| formula | space group | theory | remark | ΔE_f [eV atom⁻¹] |
|---|---|---|---|---|
| trigonal Mg₆Pd₂Cu | P3̄m1 | HSE06 hybrid DFT | doubtful: it includes the strain energy of another functional's geometry | -0.4 |
| orthorhombic Pt₂B | Pnnm | PET-OMat-S (machine-learned potential) | - | -0.3 |
| monoclinic MgVI₄ | P2/m | r2SCAN+D3(BJ) | - | -1.3 |
| rhombohedral GeCr₂VSe₆ | R3 | r2SCAN meta-GGA | doubtful: it includes the strain energy of another functional's geometry | -0.6 |
| rhombohedral BaSnO₃ | R3̄c | r2SCAN meta-GGA | - | -2.5 |
| tetragonal ordered Cs₀.₅K₁.₅In₃ | I4mm | LDA+SOC | - | -0.2 |
| rhombohedral ordered In₀.₂₅Al₀.₇₅N | R3m | SevenNet-0 (machine-learned potential) | - | -1.0 |
| monoclinic Pd₄AuSn | C2/m | r2SCAN+SOC | doubtful: it includes the strain energy of another functional's geometry | -0.3 |
| rhombohedral Zn₃AlGa₄ | R3̄m | r2SCAN meta-GGA | - | 0.1 |
| tetragonal Zr₄VCN₄ | I4mm | DFT (PBEsol) | - | -1.5 |
| Tl16AlGa | C2/m | PET-MAD-S 1.6 (machine-learned potential) | - | 0.1 |
| monoclinic CaY₃Bi₄ | P2/c | MACE-MPA-0 (machine-learned potential) | - | -0.8 |
| trigonal Fr₄K₂I₃Cl₃ | P3̄m1 | DFT (PBEsol) | - | -1.8 |
| rhombohedral Cu₃VSSe₃ | R3m | HSE06 hybrid DFT | - | -0.6 |
| AgAlS2 | R-3m | vdW-DF2 | doubtful: it includes the strain energy of another functional's geometry | -0.9 |
| tetragonal Zr₂SiGeO₈ | I4̄m2 | DFT (PBEsol) | - | -2.9 |